A Ga atom (neighbours O at 1.82, 1.83 and 1.83 Å; nearest metal Zn at 2.77 Å; 1.51 Å from the defect) with the most spin in its sphere at an O vacancy (charge +1; the missing O was bonded to 1 Ga and 2 Zn; nearest metals Ga at 1.5 Å, Zn at 1.8 Å, Zn at 2.1 Å, Zn at 3.4 Å and Ga at 3.6 Å) in amorphous InGaZnO4 of low density (5.24 g/cm³) was studied in LAK on r²SCAN geometries (remark: not checked against measurements; a learned potential made the glass; the isotropic part lacks core polarization; this form is never the stable one in HSE06), where its ⁶⁹Ga isotropic hyperfine coupling constant equals 931 MHz, its ⁶⁹Ga hyperfine tensor principal component with the smallest absolute value equals 873 MHz, its intermediate-magnitude ⁶⁹Ga A-tensor principal component equals 875 MHz and its principal ⁶⁹Ga HFCC (largest in magnitude) equals 1045 MHz.
Within RPBE//r²SCAN+rVV10, the etch step (*O)2GeF2 + H2O(g) → (*O)GeF2(OH) + *OH (H2O breaking the Ge-O back bond; once the site has reacted with 1 HF; Ge in place of the reacting Si atom) on α-cristobalite SiO2(101) surface with 4.9 single silanols/nm² (1.63 nm² supercell) (remark: r2SCAN+rVV10 missed its lab check on barriers) is found to have an energy barrier from the adsorbed reactants to the transition state of 0.59 eV, a barrier height relative to the separated reactants of 0.70 eV, a backward barrier of 0.24 eV and an overall activation energy (maximum energy increase from any state to any subsequent state) of 0.70 eV.